formula	space group	case	functional	remark	result
SeOF2	P21/m	at 2 GPa	PBEsol+D3	-	softest optical mode frequency at q = 0 (negative if unstable) 88.72 cm^-1
Sc4PAsBiSb	P2/m	-	N12-SX	-	calculated band gap 0.0 eV
CsNa2LaCl6	R3, #146	-	DD-RSH-CAM	-	calculated direct band gap 8.737 eV
Sr2PtH4	I4/mmm	+2% biaxial strain in the (001) plane	r²SCAN	without LO-TO splitting	highest Γ-point phonon frequency 2065 cm^-1
Al3InS6	Cm	+3% biaxial strain in the (001) plane	r²SCAN	-	cell parameter a 12.96 Å; lattice constant b 6.976 Å; unit cell dimension c 7.002 Å; volumetric mass density 2.400 g/cm^3; mean NN distance 2.268 Å; shortest center-to-vertex distance in the Al coordination polyhedron 2.206 Å
Rb3Al2GaBi3H3	R3, #146	uniaxial strain ∥ [1-100]: +3%	SevenNet-0+D3(BJ) (machine-learned potential)	-	softest optical mode frequency at q = 0 (negative if unstable) 39.50 cm^-1
BaMgGa3	F222, #22	-	PBEsol	doubtful: it relaxed to a cell whose proportions differ from the given one's by over 8%	density of states N(E) averaged over approximately EF ± 0.4 eV 0.364 states/eV per atom
MgGeTe2	P63mc, #186	-	r²SCAN	-	calculated direct band gap 1.777 eV